Calculated properties

Q³ α-cristobalite SiO₂(101) surface (4.9 SiOH nm⁻²), band of the antisymmetric C-H stretch of CH3 bonded to Hf (2 modes per cell) at the reacting site after the step O-H* + Hf(MeCp)2Me(OMe) → O-Hf(MeCp)2Me* + MeOH, 1.6 nm² surface cell by PBEsol (remark: the product may have lower forms) → mean internuclear distance r of the bonds taking part in the stretch 1.106 Å
fluorite calcium fluoride, complex formed by an interstitial hydrogen atom and an yttrium-for-calcium substitution, lowest-energy configuration for each charge state by HSE06 (remark: not checked against measurements) → lowest eigenvalue of the elastic dipole tensor in charge state 0 (positive for lattice expansion) 0.5 eV, intermediate eigenvalue of the elastic dipole tensor in charge state 0 (positive for lattice expansion) 1.8 eV, elastic dipole tensor, max. principal value (q = 0, > 0 for expansion) 1.8 eV
V_O with 2 added H near the a-HfO₂/a-SiO₂ interface, in the amorphous HfO₂, 5.5 Å away from interface 1 by r2SCAN (remark: one site in one model; the same calculation in HSE06 missed its lab check) → E(+2/0) − E_V, with E_V of amorphous HfO₂ 2.83 eV
Ni (nickel) (Fm3̄m), freestanding 0.69-nm-thick (100)-oriented thin film, number of atomic layers N = 4 by PBEsol (remark: not checked against measurements) → energy per atom relative to the bulk crystal at 0 K 0.491 eV atom⁻¹, excess energy per unit nominal surface area at 0 K 2.63 J/m^2
gas-phase Ta(CH₃)₃Cl₂···Zn(C₂H₅)₂ adduct formed prior to ligand exchange to Ta(C₂H₅)(CH₃)₃Cl and Zn(C₂H₅)Cl, 2S+1 = 1 by ωB97M-V//ωB97X-D3(BJ) (remark: not checked against measurements) → ΔH(298 K) relative to separated reactants -13.5 kJ/mol
Ge(100)-p(2×2) (clean, buckled dimers), C atom (in C2H5; bonded to 3 H and C) of reacted GaEt3 (split into C4H10Ga (on Ge) and C2H5 (on Ge)), coverage = 0.78/nm2 by r2SCAN ΔSCF on r2SCAN+rVV10 geometries (remark: not checked against measurements; other products may be lower) → shift in carbon 1s binding energy from that of carbon bonded to 3 H and one C in gaseous triethylgallium (TEG) -0.95 eV, initial-state part of the C 1s shift (relative to C bonded to 3 H and C in gaseous GaEt3) 0.84 eV, final-state effect on the C 1s BE shift relative to C bonded to 3 H and C in gaseous GaEt3 -1.79 eV
In₃AlAs₄ (P4̄3m), calcium-for-aluminum substitution, ordered alloy by HSE06 (remark: a further charge may be stable; not checked against measurements) → highest stable charge state 0.00 e, lowest stable charge state -1 e
loss of one H from SiHOC(CH₃)(CHC(CH₃)(O))* to form SiOC(CH₃)(CHC(CH₃)(O))* and H* on iridium (100) by harmonic transition-state theory on r2SCAN+rVV10//rev-vdW-DF2 (remark: the same calculation in rev-vdW-DF2 missed its lab check on barriers; the barrier may be far too high, as the top wasn't joined to the reactant; no saddle, as the path falls straight to the products) → log10(k_f/s⁻¹) at 200 °C 9.8, log10(k_f/s⁻¹) at 300 °C 10.5, log10(k_f/s⁻¹) at 400 °C 11.0, lg(k_rev/s⁻¹) at 300 °C, site-normalised, unit coverages 5.2
an N vacancy near the interface of SiO2 on the polar faces of GaN, 3.2 Å into the GaN from interface 2, the N face, (000-1), of GaN against SiO2, at a site bonded to 4 Ga by HSE06 (remark: one site in one model; a metastable level; this method missed its lab check) → E_T,vert(0→-1) − E_V(GaN) 3.73 eV, energy gained by relaxing the defect in charge state -1 from the geometry of charge state 0 0.82 eV, E_T,vert(-1→0) − E_V(GaN) 2.08 eV, energy gained by relaxing the defect in charge state 0 from the geometry of charge state -1 0.83 eV, total mass-weighted displacement, 0/-1 3.8 amu^½ Å
monoclinic gallium oxide, complex formed by a germanium-for-gallium substitution and a beryllium-for-gallium substitution, charge 0, on the Ga site with 4 O at 1.84 to 1.87 Å, atom: Be with 4 O at 1.64 to 1.78 Å, part of the defect by r2SCAN ΔSCF (remark: such values missed their lab check, which had only other elements) → Be 1s XPS chemical shift vs. Be on the Ga site (q = -1) 0.57 eV
Ti₂AlC (P6₃/mmc), argon trapped by the titanium vacancy by r2SCAN+rVV10 on rescaled r2SCAN geometries (remark: not checked against measurements; the lone vacancy reconstructs, with one Al atom moved from its own site to a site of Ti) → log₁₀(N_vac/N_host) for a trapped Ar fraction of 0.5 at T = 100 °C -53.6, log₁₀(N_vac/N_host) for a trapped Ar fraction of 0.5 at T = 400 °C -30.2, log₁₀(N_vac/N_host) for a trapped Ar fraction of 0.5 at T = 800 °C -19.3
m-HfO₂(1̄11) (clean), reaction Zr(NMe2)4 → Zr(NMe2)3* + NMe2* (dissociative adsorption), 1.31 nm² supercell by rev-vdW-DF2//r2SCAN+rVV10 (remark: not checked against measurements) → adsorption energy prior to reaction, negative for binding -3.16 eV, reaction energy for the lowest-energy site found, from separated reactants to product -3.50 eV
cyclo[CCHCHCHCH] adsorbed on Si-terminated Mo3Si(110) precovered with 20.7 Si per nm², supercell area of 1.35 nm² by rev-vdW-DF2 (remark: the surface itself rearranges; the layer rearranges into a lower form than its reference; an adsorbed state may be short-lived; the layer is metastable) → nearest-neighbour C_ads–Si_surf distance 1.87 Å, longest C–C bond in the adsorbed species 1.50 Å, largest C-H bond length inside the adsorbate 1.10 Å
WO₃ with an amorphous structure, reaction W-O + H2S → W-SH + H-O of one molecule with one W-O bond, lowest located in a site search for this bond type by rev-vdW-DF2 on r2SCAN+rVV10 geometries (remark: barely checked against measurements; a learned potential made the glass; its cells are open ones, with large voids; probably about 0.2 eV too low, to judge by coupled cluster on molecules; the search is unsure in glasses with a metal; the attacked bond doesn't fully break) → relative TS energy ΔE_TS (w.r.t. the gas-phase reactant and guest-free glass) -0.21 eV
Si2N2O (Cmc21), Al on Si's site next to Al on Si's site, charge +1, spin 3/2, about C1 symmetry, nucleus: N with 1 Si at 1.74 Å and 2 Al at 1.86 to 1.88 Å, with the most spin by r2SCAN on HSE06 geometries → ¹⁴N NQCC 5.02 MHz, spin density integrated over the atom's Voronoi cell 0.813 electrons
amorphous phase of In-Ga-Zn-O with 3:1:1 cation stoichiometry, Ga atom (bonded to 4 O; 2.52 Å from the defect) at interstitial H (charge -1; as a hydroxyl; nearest metals Ga at 2.5 Å, In at 2.7 Å, Ga at 2.7 Å, In at 2.9 Å and Ga at 3.1 Å) by HSE06 on r2SCAN geometries (remark: such values missed their lab check; a learned potential made the glass; it may ionize in a larger cell; metals trap two of the electrons, and in HSE06 such forms are almost never as stable as charge +1; includes a lasting rearrangement of the glass) → quadrupole interaction constant C_Q of the ⁷¹Ga nucleus -7.6 MHz
cubic gallium phosphide, complex formed by a vacant gallium site and a sulfur-for-phosphorus substitution, lowest-energy configuration for each charge state by DD-r2SCAN (remark: not checked against measurements) → lowest eigenvalue of the elastic dipole tensor in charge state -1, with the Fermi level at the VBM (positive for lattice expansion) -9.5 eV, intermediate principal component of the defect elastic dipole in charge state -1, Fermi energy at the valence-band maximum, positive for a defect that expands the host -3.7 eV, maximum principal elastic dipole, charge -1, E_F − E_VBM = 0 (positive for expansion) -2.4 eV
shorted capacitor of wurtzite Al0.67Sc0.33N (0001) on Pt(111) and under Zr-ended ZrN(111), 8 cation planes thick, ordered alloy with zigzag chains of the rarer cation, fcc Pt and rock-salt ZrN strained to fit the film, abrupt single-domain model, at the top electrode by PBEsol with a finer k-mesh on r2SCAN+rVV10 geometries (remark: the same calculation in r2SCAN+rVV10 missed its lab check; a band edge may be pinned at the Fermi level; includes any change in the interface's bonding) → switching-induced shift of the electron injection barrier (P away from minus toward the electrode) 0.49 eV
tetragonal PbZr₀.₅Ti₀.₅O₃(001) thin film (space group P4mm) with copper (001) top and bottom electrodes shorted together, 16 cation planes thick, ending in (Zr,Ti)O2 below and PbO above, ordered alloy, fcc Cu strained to fit the film, single domain, polarized toward the top interface, at the interface that the polarization points toward by r2SCAN+rVV10 (remark: not checked against measurements) → N_contacts/A for Pb(film)–Cu(electrode) 12.6 per nm², minimum distance between Pb in the film and Cu in the electrode 2.70 Å, average Pb(film)–Cu(electrode) bond length 2.78 Å
amorphous In-Zn mixed oxide with a molar In-to-Zn ratio of 5:1, O atom (of a hydroxyl; neighbours In at 2.17 Å (which has 6 O), In at 2.25 Å (6 O), In at 2.25 Å (5 O); H at 0.987 Å; 0.99 Å from the defect) at interstitial H (charge +1; as a hydroxyl; nearest metals In at 2.6 Å, In at 2.7 Å, In at 2.7 Å, In at 2.8 Å and In at 2.8 Å), 1 eV broadening applied, energy calibrant: measured ZnO peak by r2SCAN with half a core hole (remark: such values missed their lab check; a learned potential made the glass) → photon energy at which the O K-edge absorption cross section first reaches 0.25 Mb 533.75 eV, normalized first moment of the O K-edge XAS spectrum over 528–548 eV 539.88 eV, E_peak (O K-edge XAS, peak 1 of 2) 535.4 eV, O K-edge absorption peak energy (2nd of 2 peaks) 539.5 eV
interstitial H near the interface of pseudomorphic Al0.5Ga0.5N on GaN(0001), 2.7 Å into the GaN from interface 1, the Ga face, (0001), of GaN against Al0.5Ga0.5N, bonded to 1 N at charge +1, bonded to 3 Ga at charge -1 by r2SCAN (remark: one site in one model; one charge is only metastable; the same calculation in HSE06 missed its lab check) → (+1/0) charge transition level above the VBM of GaN 3.02 eV
MFM capacitor at V = 0 (film: Pca21 Hf₀.₅Zr₀.₅O₂ (001), both electrodes: TaN (111) with Ta termination), 8 cation planes thick, ordered alloy, rock-salt TaN strained to fit the film, abrupt single-domain model, polarization counted from cubic fluorite, with 1/2 F added for each outermost cation at its top interface, polarized away from the top interface, at the interface that the polarization points away from by r2SCAN+rVV10 (remark: not checked against measurements; an electrode reconstructed; the film reconstructed here) → maximum height of the film's O atoms above its outermost cation plane 1.72 Å
dissociation of adsorbed SiClCH₂CHCH₂ into adsorbed CH₂CHCH₂ and SiCl on Ni/Si-terminated NiSi(010) (lattice parameters b < a < c) by optB88-vdW//rev-vdW-DF2 (remark: the same calculation in rev-vdW-DF2 missed its lab check) → E_TS − E_IS, with the adsorbed reactant as initial state 1.06 eV
wurtzite aluminum nitride, complex formed by an yttrium-for-aluminum substitution and a lithium-for-aluminum substitution, charge -1, spin 1/2, about Cs symmetry, nucleus: Y with 5 N at 2.15 to 2.70 Å, part of the defect, 2.16 Å from the atom with the most spin by PBEsol on HSE06 geometries → spin density integrated over the atom's Voronoi cell 0.019 electrons
Si-C bond-breaking step in the aqueous etch of Si(OH)₂F-CH₃ (cluster model of an organosilicate low-k dielectric) by water aided by ethylenediamine, 1 M etchant, 3 more waters treated explicitly, associative channel by r2SCAN-D4/SMD//B3LYP-D4 (remark: this method missed its lab check) → Gibbs energy change ΔG for forming the prereaction complex from the separated reactants at 25 °C -7.1 kJ/mol, ΔG(separated reactants → TS1) for Si-O formation with 2 H transfers at 25 °C 43.4 kJ/mol, Gibbs free energy change for forming the intermediate adduct from the separated reactants at 25 °C 22.6 kJ/mol, ΔG‡ of TS2 for Si–C cleavage with 2 H transfers at 25 °C, measured from the separated reactants 114.4 kJ/mol, Gibbs energy ΔG of the post-reactive complex relative to the reactants at infinite separation (25 °C) -100.8 kJ/mol
gaseous BCl2(NC4H8), name: dichloro(pyrrolidino)borane by binary-encounter-Bethe (BEB) theory on G0W0 levels//ωB97X-D3(BJ) (remark: not checked against measurements) → total electron-impact ionization cross section Q_ion(70 eV) 21.3 Å², total electron-impact ionization cross section Q_ion(100 eV) 20.6 Å², total electron-impact ionization cross section Q_ion(200 eV) 16.2 Å², total electron-impact ionization cross section Q_ion(500 eV) 9.40 Å², total electron-impact ionization cross section Q_ion(1000 eV) 5.67 Å²
As₂Se₃ with an amorphous structure, one NO molecule, at the top of the barrier in one periodic cell's bottleneck, closest contact 2.49 Å between N of the gas and As of the glass, opening centred 2.6 Å from the nearest atom of the undisturbed structure by r2SCAN+rVV10 (remark: a learned potential made the glass; the search can miss sites where the gas takes an electron or reacts; the gas only turns or shifts at the saddle; the barrier is only a lower bound for its path) → sum of the net Bader charges of the molecule's atoms -0.29 e, spin moment on the molecule normalized to the free-molecule value 0.89, molecular bond distance d_mol 1.184 Å, greatest distance moved by any atom of the glass 1.14 Å, strain energy stored in the glass 0.41 eV
HfO₂/GaAs(110) interface with a nearby arsenic vacancy, site 5.0 Å inside GaAs from interface 1, where the upper (110) face of GaAs meets HfO₂, with 4 Ga nearest neighbours by HISS (remark: one site in one model; the defect moves or rebonds away from this site; the same calculation in HSE06 missed its lab check) → (-1/-3) charge transition level above the VBM of GaAs 1.06 eV
Sb on Nb's site in amorphous Ni60Nb40, mean over sites by PBEsol on r2SCAN geometries (remark: not checked against measurements; a learned potential made the glass; only 1 site gave a value; sites were chosen for an easy hop of the host's atom) → impurity–vacancy binding energy with a neighboring V_Nb (positive values mean attraction) 0.01 eV, migration energy for exchange with a neighbouring Nb vacancy 0.44 eV
InAlP₂ (P4̄m2), tin-for-phosphorus substitution, growth conditions chosen to minimise the dopant's formation energy, chemical potentials of 0 eV (Sn) and -0.76 eV (P) referenced to the elements by r2SCAN with HSE06 band edges (remark: not checked against measurements) → charge-state +2 formation energy (E_F at the VB maximum) 1.37 eV, charge-state +1 formation energy (E_F at the VB maximum) 1.42 eV, charge-state 0 formation energy (E_F at the VB maximum) 1.90 eV, charge-state -1 formation energy (E_F at the VB maximum) 2.87 eV, defect formation enthalpy with the Fermi energy at midgap 1.74 eV
4H-SiC (P63mc), N on C's site next to interstitial H, in its lowest form at each charge by DD-r2SCAN (remark: the pair may not be bound; not checked against measurements) → (2+/0) level relative to the valence band maximum 1.29 eV, dε(+2/0)/dP, referenced to the VBM 0 meV/GPa, rate of change with pressure of E_C − E_T for the (+2/0) level 3 meV/GPa
wurtzite AlN with Be on 25% of the cation sites and Ge on 25% of the cation sites, stress-free, one quasi-random Al24Be12Ge12N48 cell, uniform polarization reversal through the layered hexagonal structure by r2SCAN+rVV10 (remark: not checked against measurements) → ferroelectric switching barrier 376.2 meV per formula unit, energy offset of the reversed-polarization state from the starting state, without dopant migration 6.5 meV per formula unit, ferroelectric polarization P_s along c, half of the total reversal 2P_s 143.9 μC/cm2